Calculated properties

At the LAK ΔSCF on r2SCAN geometries level, an In atom (with a share of the trapped electrons; neighbours O at 2.11, 2.21, 2.30 and 2.38 Å; nearest metal Zn at 2.86 Å; 1.42 Å from the defect) at an O vacancy with one H 4.1 Å away (charge -1; as H on metal; the missing O was bonded to 1 In and 3 Zn; the metals nearest to the vacant site are In at 1.4 Å, Zn at 1.8 Å, Zn at 2.1 Å, Zn at 2.7 Å and Zn at 3.3 Å) in amorphous indium zinc oxide with an atomic In:Zn ratio of 1:3 (remark: not checked against measurements; a learned potential made the glass; it may ionize in a larger cell; metals trap two of the electrons, and in HSE06 such forms are almost never as stable as charge +1; without the cell's charged background, about 0.2 eV higher per unit of positive charge) shows a XPS chemical shift ΔEb of the In 3d level relative to its mean in the defect-free film of -0.57 eV.
At the HSE06 ΔSCF on r2SCAN geometries level, an In atom (with a share of the trapped electrons; neighbours O at 2.08, 2.23, 2.41 and 2.51 Å; nearest metal Ga at 2.69 Å; 1.58 Å from the defect) at an O vacancy holding one H (charge -1; as H on metal; the missing O was bonded to 1 In and 2 Ga; nearest metals Ga at 1.5 Å, In at 1.6 Å, Ga at 2.3 Å, Ga at 3.3 Å and In at 3.4 Å) in amorphous indium gallium oxide with an atomic In:Ga ratio of 1:2 (remark: not checked against measurements; a learned potential made the glass; metals trap two of the electrons, and in HSE06 such forms are almost never as stable as charge +1; without the cell's charged background, about 0.2 eV higher per unit of positive charge) shows a XPS chemical shift ΔEb of the In 3d level relative to its mean in the defect-free film of -0.34 eV.
At the HSE06 ΔSCF on r2SCAN geometries level, an In atom (with a share of the trapped electrons; neighbours O at 2.19, 2.19, 2.25 and 2.29 Å; nearest metal In at 2.85 Å; 1.97 Å from the defect) at an O vacancy holding one H (charge -1; as H on metal; the missing O was bonded to 2 In and 2 Zn; nearest metals In at 2.0 Å, Zn at 2.0 Å, In at 2.1 Å, Zn at 2.3 Å and Ga at 3.4 Å) in a-In–Ga–Zn–O with cation ratio In:Ga:Zn = 2:1:2 (remark: not checked against measurements; a learned potential made the glass; it may ionize in a larger cell; metals trap two of the electrons, and in HSE06 such forms are almost never as stable as charge +1; without the cell's charged background, about 0.2 eV higher per unit of positive charge) shows a XPS chemical shift ΔEb of the In 3d level relative to its mean in the defect-free film of -0.48 eV.
At the LAK ΔSCF on r2SCAN geometries level, an In atom (neighbours O at 2.00, 2.03, 2.06 and 2.09 Å; nearest metal Ga at 3.23 Å; 2.26 Å from the defect) at an O vacancy (charge +2; the missing O was bonded to 3 In and 1 Ga; nearest metals In at 2.3 Å, Ga at 2.4 Å, In at 2.6 Å, In at 2.8 Å and In at 3.8 Å) in amorphous indium gallium oxide with an atomic In:Ga ratio of 1:1 (remark: not checked against measurements; a learned potential made the glass; without the cell's charged background, about 0.2 eV higher per unit of positive charge) shows a XPS chemical shift ΔEb of the In 3d level relative to its mean in the defect-free film of 0.53 eV.
At the LAK ΔSCF on r2SCAN geometries level, an In atom (neighbours O at 2.05, 2.06, 2.07 and 2.13 Å; nearest metal Ga at 3.17 Å; 2.19 Å from the defect) at an O vacancy (charge +2; the missing O was bonded to 3 In; nearest metals In at 2.1 Å, In at 2.2 Å, In at 2.4 Å, Ga at 3.2 Å and In at 3.3 Å) in amorphous InGaZnO₄ (remark: not checked against measurements; a learned potential made the glass; without the cell's charged background, about 0.2 eV higher per unit of positive charge) shows a XPS chemical shift ΔEb of the In 3d level relative to its mean in the defect-free film of 0.67 eV.
According to LAK ΔSCF on r2SCAN geometries, an In atom (with a share of the trapped electrons; neighbours O at 2.13, 2.23, 2.24, 2.31 and 2.60 Å; nearest metal Ga at 2.76 Å; 2.87 Å from the defect) at an O vacancy holding one H (charge -1; as H on metal; the missing O was bonded to 2 In, 1 Ga and 1 Zn; nearest metals In at 2.1 Å, Zn at 2.1 Å, Ga at 2.3 Å, In at 2.9 Å and Ga at 3.4 Å) in amorphous In-Ga-Zn oxide (In:Ga:Zn = 2:3:1) (remark: not checked against measurements; a learned potential made the glass; it may ionize in a larger cell; metals trap two of the electrons, and in HSE06 such forms are almost never as stable as charge +1; without the cell's charged background, about 0.2 eV higher per unit of positive charge) has a XPS chemical shift ΔEb of the In 3d level relative to its mean in the defect-free film of -0.46 eV.
According to r2SCAN ΔSCF on HSE06 geometries, an In atom (bonded to 5 O at 2.06 to 2.22 Å and 1 Cl at 2.45 Å; bonded to the added Cl; 4.0 Å into the bixbyite In2O3 from the interface) at an O vacancy with added Cl (charge +1; 2.5 Å into the bixbyite In2O3 from the interface) in a stack of amorphous Al₂O₃ layer on a bixbyite-structured In₂O₃(001) substrate (remark: atoms' shifts narrowly missed their lab check; one small model of the interface; includes a wider rearrangement of the stack) has a core-level In 3d binding-energy shift (relative to the mean line inside the bixbyite In2O3 without the defect) of 0.56 eV.
At the LAK ΔSCF on r2SCAN geometries level, an In atom (with a share of the trapped electrons; neighbours O at 2.28, 2.30, 2.31 and 2.40 Å; nearest metal Ga at 2.81 Å; 3.18 Å from the defect) at interstitial H (charge -1; as a hydroxyl; nearest metals Zn at 2.7 Å, Ga at 2.7 Å, Ga at 2.9 Å, In at 2.9 Å and Ga at 3.2 Å) in a-In–Ga–Zn–O with cation ratio In:Ga:Zn = 1:3:2 (remark: not checked against measurements; a learned potential made the glass; metals trap two of the electrons, and in HSE06 such forms are almost never as stable as charge +1; without the cell's charged background, about 0.2 eV higher per unit of positive charge) shows a XPS chemical shift ΔEb of the In 3d level relative to its mean in the defect-free film of -0.33 eV.
According to PBEsol ΔSCF on HSE06 geometries, an In atom (bonded to 5 O at 2.07 to 2.18 Å; 2.6 Å from the defect's centre; 2.4 Å into the amorphous In2O3 from the interface) at an O vacancy (charge +2; at the interface) in a stack of amorphous HfO2 on amorphous In2O3 (remark: atoms' shifts narrowly missed their lab check; one small model of the interface; includes a wider rearrangement of the stack) has an In 3d binding energy shift with respect to the same atom without the defect of 0.39 eV, a contribution of initial-state effects to the indium 3d XPS shift compared with the same atom without the defect of 0.41 eV and a final-state component of the In 3d CLS vs. the same atom in the defect-free cell of -0.02 eV.
At the r2SCAN ΔSCF on HSE06 geometries level, an In atom (bonded to 4 O at 2.07 to 2.25 Å and 1 N at 2.09 Å; bonded to the added N; 1.6 Å into the amorphous InGaZnO4 from the interface) at an O vacancy with 2 N in place of 2 O beside it (charge 0; 1.3 Å into the amorphous InGaZnO4 from the interface) in a stack of a-SiO₂/a-InGaZnO₄ stack (model 2) (remark: atoms' shifts narrowly missed their lab check; one small model of the interface; includes a wider rearrangement of the stack; atoms move off their sites) shows an In 3d chemical shift from the average binding energy in the bulk-like region of the amorphous InGaZnO₄ in the absence of the defect of 0.24 eV.
At the r2SCAN ΔSCF level, substitutional In on the Hf site adjacent to substitutional Mg on the Hf site in m-HfO₂ (charge -1, atom: In with 6 O at 2.09 to 2.32 Å, part of the defect) (remark: such values missed their lab check, which had only other elements) shows an In 3d core-level binding energy shift relative to substitutional In on the Hf site in charge state -1 of 0.27 eV, an initial-state In 3d binding-energy shift with respect to the In_Hf defect with charge -1 of 0.30 eV and a final-state contribution to the In 3d core-level shift relative to In on the Hf site in charge state -1 of -0.03 eV.
At the r2SCAN ΔSCF level, the nearest metal to an H on metal at an O vacancy holding one H (charge -1; with two electrons trapped on metals) in amorphous In₂O₃ (remark: not checked against measurements; a learned potential made the glass; without the cell's charged background, about 0.2 eV higher per unit of positive charge; most sites may ionize in a larger cell; some sites aren't minima in HSE06; some sites include a lasting rearrangement of the glass; most sites are probably less stable than at charge +1) shows an average In 3d binding energy shift for 9 sites occupied by In, with respect to the In average in the defect-free film of -0.07 eV, an In 3d CLS (min. of 9 In sites, site BE minus average In BE in the defect-free film) of -0.42 eV, an In 3d core-level shift (CLS) from the mean In 3d BE of the defect-free film, maximum across the 9 sites that are In of 0.21 eV, a mean In 3d binding-energy shift of the 4 sites coordinated by 4 O and 1 H, referenced to the mean for In in the defect-free film of 0.04 eV and a mean In 3d binding-energy shift of the 4 sites coordinated by 5 O and 1 H, referenced to the mean for In in the defect-free film of -0.19 eV.
At the LAK ΔSCF on r2SCAN geometries level, an In atom (with a share of the trapped electrons; neighbours O at 2.16, 2.21, 2.23 and 2.26 Å; nearest metal Zn at 2.63 Å; 2.59 Å from the defect) at interstitial H (charge -1; as a hydroxyl; nearest metals Zn at 2.4 Å, Zn at 2.4 Å, Zn at 2.4 Å, Zn at 2.4 Å and In at 2.5 Å) in amorphous indium zinc oxide with an atomic In:Zn ratio of 1:2 (remark: not checked against measurements; a learned potential made the glass; it may ionize in a larger cell; metals trap two of the electrons, and in HSE06 such forms are almost never as stable as charge +1; without the cell's charged background, about 0.2 eV higher per unit of positive charge) shows a XPS chemical shift ΔEb of the In 3d level relative to its mean in the defect-free film of -0.58 eV.
At the LAK ΔSCF on r2SCAN geometries level, an In atom (with a share of the trapped electrons; neighbours O at 2.17, 2.18, 2.30 and 2.35 Å; nearest metal In at 2.87 Å; 4.0 Å from the defect) at interstitial H (charge -1; as a hydroxyl; nearest metals Ga at 2.4 Å, Ga at 2.4 Å, In at 3.0 Å, In at 3.0 Å and Zn at 3.3 Å) in a-In–Ga–Zn–O with cation ratio In:Ga:Zn = 3:1:1 (remark: not checked against measurements; a learned potential made the glass; metals trap two of the electrons, and in HSE06 such forms are almost never as stable as charge +1; includes a lasting rearrangement of the glass; without the cell's charged background, about 0.2 eV higher per unit of positive charge) shows a XPS chemical shift ΔEb of the In 3d level relative to its mean in the defect-free film of -0.08 eV.
At the r2SCAN ΔSCF level, an In atom (neighbours O at 2.05, 2.11, 2.17, 2.25, 2.27 and 2.55 Å; nearest metal Zn at 3.14 Å; 2.74 Å from the defect) at interstitial H (charge +1; as a hydroxyl; nearest metals Zn at 2.4 Å, In at 2.6 Å, In at 2.7 Å, Zn at 2.9 Å and Zn at 3.0 Å) in a-In–Ga–Zn–O with cation ratio In:Ga:Zn = 1:1:2 (remark: not checked against measurements; a learned potential made the glass; without the cell's charged background, about 0.2 eV higher per unit of positive charge) shows a XPS chemical shift ΔEb of the In 3d level relative to its mean in the defect-free film of 0.42 eV.
According to r2SCAN ΔSCF, an In atom (with a share of the trapped electrons; neighbours O at 2.12, 2.17, 2.29 and 2.48 Å; nearest metal Ga at 2.58 Å; 2.09 Å from the defect) at an O vacancy holding one H (charge -1; as H on metal; the missing O was bonded to 1 In and 2 Ga; nearest metals Ga at 1.8 Å, In at 2.1 Å, Ga at 2.1 Å, Ga at 3.4 Å and Ga at 3.6 Å) in amorphous indium gallium oxide with an atomic In:Ga ratio of 1:5 (remark: not checked against measurements; a learned potential made the glass; metals trap two of the electrons, and in HSE06 such forms are almost never as stable as charge +1; without the cell's charged background, about 0.2 eV higher per unit of positive charge) has a XPS chemical shift ΔEb of the In 3d level relative to its mean in the defect-free film of -0.94 eV.
At the LAK ΔSCF on r2SCAN geometries level, an In atom (with a share of the trapped electrons; neighbours O at 2.15, 2.22, 2.25 and 2.49 Å; nearest metal Zn at 2.61 Å; 2.44 Å from the defect) at an O vacancy holding one H (charge -1; as H on metal; the missing O was bonded to 2 In and 2 Zn; nearest metals Zn at 1.8 Å, In at 2.3 Å, In at 2.4 Å, Zn at 2.7 Å and Zn at 3.6 Å) in amorphous indium zinc oxide with an atomic In:Zn ratio of 1:5 (remark: not checked against measurements; a learned potential made the glass; it may ionize in a larger cell; metals trap two of the electrons, and in HSE06 such forms are almost never as stable as charge +1; without the cell's charged background, about 0.2 eV higher per unit of positive charge) shows a XPS chemical shift ΔEb of the In 3d level relative to its mean in the defect-free film of -0.55 eV.
At the HSE06 ΔSCF on r2SCAN geometries level, an In atom (with a share of the trapped electrons; neighbours O at 2.10, 2.10 and 2.34 Å; H at 2.39 Å; nearest metal In at 2.78 Å; 1.41 Å from the defect) at an O vacancy holding one H (charge -1; as H on metal; the missing O was bonded to 2 In and 1 Zn; nearest metals In at 1.4 Å, In at 2.0 Å, Zn at 3.1 Å, Zn at 3.2 Å and In at 3.7 Å) in amorphous indium zinc oxide with an atomic In:Zn ratio of 2:1 (remark: not checked against measurements; a learned potential made the glass; metals trap two of the electrons, and in HSE06 such forms are almost never as stable as charge +1; includes a lasting rearrangement of the glass; without the cell's charged background, about 0.2 eV higher per unit of positive charge) shows a XPS chemical shift ΔEb of the In 3d level relative to its mean in the defect-free film of 0.16 eV.
According to LAK ΔSCF on r2SCAN geometries, an In atom (neighbours O at 2.06, 2.08, 2.10 and 2.10 Å; nearest metal Ga at 3.19 Å; 3.4 Å from the defect) at interstitial H (charge +1; as a hydroxyl; nearest metals Ga at 2.4 Å, Zn at 2.6 Å, Ga at 2.7 Å, Ga at 3.3 Å and In at 3.4 Å) in a-In–Ga–Zn–O with cation ratio In:Ga:Zn = 1:2:1 (remark: not checked against measurements; a learned potential made the glass; without the cell's charged background, about 0.2 eV higher per unit of positive charge) has a XPS chemical shift ΔEb of the In 3d level relative to its mean in the defect-free film of 0.99 eV.
According to LAK ΔSCF on r2SCAN geometries, an In atom (with a share of the trapped electrons; neighbours O at 2.08, 2.18 and 2.24 Å; nearest metal In at 2.97 Å; 1.56 Å from the defect) at an O vacancy (charge 0; the missing O was bonded to 3 In; nearest metals In at 1.6 Å, In at 2.2 Å, In at 2.6 Å, In at 2.8 Å and Ga at 3.0 Å) in amorphous In-Ga oxide (In:Ga = 3:1) (remark: not checked against measurements; a learned potential made the glass) has a XPS chemical shift ΔEb of the In 3d level relative to its mean in the defect-free film of -0.06 eV.
At the LAK ΔSCF on r2SCAN geometries level, a metal with a share of the trapped electrons at interstitial H (charge -1; with two electrons trapped on metals) in a-In–Ga–Zn–O with cation ratio In:Ga:Zn = 2:1:3 (remark: not checked against measurements; a learned potential made the glass; without the cell's charged background, about 0.2 eV higher per unit of positive charge; some sites may ionize in a larger cell; some sites aren't minima in HSE06; most sites include a lasting rearrangement of the glass; most sites are probably less stable than at charge +1) shows an average In 3d binding energy shift for 29 sites occupied by In, with respect to the In average in the defect-free film of -0.44 eV, an In 3d CLS (min. of 29 In sites, site BE minus average In BE in the defect-free film) of -1.07 eV, an In 3d core-level shift (CLS) from the mean In 3d BE of the defect-free film, maximum across the 29 sites that are In of 0.16 eV, a site-averaged In 3d CLS in 3-fold oxygen coordination (6 sites, site BE minus mean In BE in the defect-free film) of -0.34 eV, a site-averaged In 3d CLS in 4-fold oxygen coordination (15 sites, site BE minus mean In BE in the defect-free film) of -0.33 eV and a site-averaged In 3d CLS in 5-fold oxygen coordination (7 sites, site BE minus mean In BE in the defect-free film) of -0.73 eV.
According to LAK ΔSCF on r2SCAN geometries, an In atom (with a share of the trapped electrons; neighbours O at 2.17, 2.25, 2.30, 2.32 and 2.45 Å; nearest metal Zn at 2.79 Å; 3.53 Å from the defect) at interstitial H (charge -1; as a hydroxyl; nearest metals Zn at 2.4 Å, In at 2.6 Å, In at 2.6 Å, In at 2.7 Å and In at 2.9 Å) in amorphous indium zinc oxide with an atomic In:Zn ratio of 5:1 (remark: not checked against measurements; a learned potential made the glass; metals trap two of the electrons, and in HSE06 such forms are almost never as stable as charge +1; includes a lasting rearrangement of the glass; without the cell's charged background, about 0.2 eV higher per unit of positive charge) has a XPS chemical shift ΔEb of the In 3d level relative to its mean in the defect-free film of -0.18 eV.
At the PBEsol ΔSCF on HSE06 geometries level, an In atom (bonded to 6 O at 2.06 to 2.41 Å; 2.3 Å from the defect's centre; 5.4 Å into the amorphous InGa3Zn2O8 from the other interface) at an O vacancy (charge 0; 6.5 Å into the amorphous InGa3Zn2O8 from the interface) in a stack of amorphous Al₂O₃/amorphous InGa₃Zn₂O₈ heterostructure (remark: atoms' shifts narrowly missed their lab check; one small model of the interface) shows an In 3d chemical shift from the average binding energy in the bulk-like region of the amorphous InGa₃Zn₂O₈ in the absence of the defect of 0.18 eV, an In 3d initial-state shift with respect to the average binding energy in the interior of the amorphous InGa₃Zn₂O₈ without the defect of 0.37 eV and a screening contribution to the In 3d binding-energy shift with respect to the average inside the a-InGa₃Zn₂O₈ without the defect of -0.19 eV.
At the HSE06 ΔSCF on r2SCAN geometries level, an In atom (neighbours O at 2.08, 2.11, 2.13 and 2.18 Å; H at 1.84 Å; nearest metal Zn at 3.27 Å; 1.84 Å from the defect) at an O vacancy holding one H (charge -1; as H on metal; the missing O was bonded to 4 In; nearest metals In at 1.9 Å, In at 2.1 Å, In at 2.4 Å, In at 2.9 Å and Ga at 3.5 Å) in a-In–Ga–Zn–O with cation ratio In:Ga:Zn = 3:2:1 (remark: not checked against measurements; a learned potential made the glass; it may ionize in a larger cell; metals trap two of the electrons, and in HSE06 such forms are almost never as stable as charge +1; without the cell's charged background, about 0.2 eV higher per unit of positive charge) shows a XPS chemical shift ΔEb of the In 3d level relative to its mean in the defect-free film of -0.13 eV.
At the r2SCAN ΔSCF level, the nearest metal to an H on metal at interstitial H (charge -1) in a-In–Ga–Zn–O with cation ratio In:Ga:Zn = 4:1:1 (remark: not checked against measurements; a learned potential made the glass; without the cell's charged background, about 0.2 eV higher per unit of positive charge; some sites aren't minima in HSE06; some sites include a lasting rearrangement of the glass; most sites probably have a lower form) shows an average In 3d binding energy shift for 15 sites occupied by In, with respect to the In average in the defect-free film of -0.09 eV, an In 3d CLS (min. of 15 In sites, site BE minus average In BE in the defect-free film) of -0.42 eV, an In 3d core-level shift (CLS) from the mean In 3d BE of the defect-free film, maximum across the 15 sites that are In of 0.21 eV and a mean In 3d binding-energy shift of the 9 sites coordinated by 4 O and 1 H, referenced to the mean for In in the defect-free film of -0.06 eV.